We ran transition-state theory on r2SCAN+rVV10 on MoO2Cl2 adsorbed on a full inhibitor layer of butylphosphonic acid (bound by BuPO3H2 + OH* → PC4H10O3* + H2O; 3.3 per nm²), less one molecule per cell, on amorphous HfO2 with 6.7 OH per nm² (1.19 nm² cell) (remark: not checked against measurements; one patch of a glass that a learned potential made; with estimated vibrations) and found that its Arrhenius activation energy of molecular desorption at 400 °C is 1.04 eV, its log10 of the prefactor of molecular desorption in s⁻¹ at 400 °C is 18.1, its base-10 logarithm of the rate constant for desorption of the intact molecule in s⁻¹ at 250 °C is 8.1, its base-10 logarithm of the rate constant for desorption of the intact molecule in s⁻¹ at 400 °C is 10.4 and its base-10 logarithm of the rate constant for desorption of the intact molecule in s⁻¹ at 550 °C is 11.8.

We ran transition-state theory on HSE06-D3(BJ)//r2SCAN+rVV10 on trimethoxy(phenyl)silane adsorbed on SiOCH model surface of methylated a-SiO2 (2.8 Si-CH3/nm², 1.4 OH/nm²) (surface cell area 1.45 nm²) (remark: not checked against measurements; one patch of a glass that a learned potential made; the slab may have a lower form) and found that its Arrhenius activation energy of molecular desorption at 250 °C is 1.18 eV, its base-10 logarithm of the rate constant for desorption of the intact molecule in s⁻¹ at 150 °C is 5.6, its base-10 logarithm of the rate constant for desorption of the intact molecule in s⁻¹ at 250 °C is 8.3, its base-10 logarithm of the rate constant for desorption of the intact molecule in s⁻¹ at 350 °C is 10.1 and its base-10 logarithm of the rate constant for desorption of the intact molecule in s⁻¹ at 450 °C is 11.4.